| Formula | Space group | System | Method | Remark | Result |
|---|---|---|---|---|---|
| rutile SnO2 | - | nitrogen atom occupying an oxygen lattice site, charge +1, spin 1, about Cs symmetry | DD-PBE0 on HSE06 geometries | this charge is never the stable one | sum of N atomic spin populations 1.67 electrons; sum of O atomic spin populations 0.34 electrons; sum of Sn atomic spin populations -0.01 electrons |
| beta-Si3N4 | - | titanium at an interstitial site, charge +1, spin 3/2, about S6 symmetry | DD-PBE0 on HSE06 geometries | - | sum of N atomic spin populations 0.38 electrons; sum of Si atomic spin populations 0.24 electrons; sum of Ti atomic spin populations 2.38 electrons |
| sinoite (Si2N2O) | - | tin atom occupying a silicon lattice site, charge -1, spin 1/2, about C1 symmetry | hybrid DFT (HSE06) | this charge is never the stable one | sum of N atomic spin populations 0.29 electrons; sum of O atomic spin populations 0.23 electrons; sum of Si atomic spin populations 0.03 electrons; sum of Sn atomic spin populations 0.44 electrons |
| Si | - | defect pair of substitutional antimony and nitrogen at an interstitial site, charge +1, spin 1/2, about Cs symmetry | PBEsol on HSE06 geometries | sensitive to the k-mesh | sum of N atomic spin populations 0.01 electrons; sum of Sb atomic spin populations 0.04 electrons; sum of Si atomic spin populations 0.95 electrons |
| m-ZrO2 | - | defect pair of a nitrogen atom occupying an oxygen lattice site and the oxygen vacancy, charge 0, spin 1/2, on the O site with 4 Zr at a mean 2.21 Å and the O site with 3 Zr at a mean 2.09 Å, about C1 symmetry | PBEsol on HSE06 geometries | - | sum of N atomic spin populations 0.05 electrons; sum of O atomic spin populations 0.27 electrons; sum of Zr atomic spin populations 0.68 electrons |
| ZnO | - | defect pair of a nitrogen atom occupying an oxygen lattice site and the zinc self-interstitial, charge +2, spin 1/2, about C1 symmetry | PBEsol on HSE06 geometries | - | sum of N atomic spin populations 0.41 electrons; sum of O atomic spin populations 0.41 electrons; sum of Zn atomic spin populations 0.18 electrons |
| low quartz (SiO2) | - | defect pair of a nitrogen atom occupying an oxygen lattice site and a phosphorus atom occupying a silicon lattice site, charge -1, spin 1/2, about C1 symmetry | r²SCAN on HSE06 geometries | this charge is never the stable one | sum of N atomic spin populations 0.04 electrons; sum of O atomic spin populations 0.45 electrons; sum of P atomic spin populations 0.49 electrons; sum of Si atomic spin populations 0.02 electrons |
| anatase TiO2 | I41/amd | N on O's site, charge +2, spin 1/2, about Cs symmetry | r²SCAN on HSE06 geometries | this charge is never the stable one | sum of N atomic spin populations 0.71 electrons; sum of O atomic spin populations 0.32 electrons; sum of Ti atomic spin populations -0.03 electrons |
| cubic Y2O3 | Ia-3 | nitrogen atom occupying an oxygen lattice site, charge +2, spin 1/2, about C1 symmetry | r²SCAN on HSE06 geometries | - | sum of N atomic spin populations 0.69 electrons; sum of O atomic spin populations 0.27 electrons; sum of Y atomic spin populations 0.04 electrons |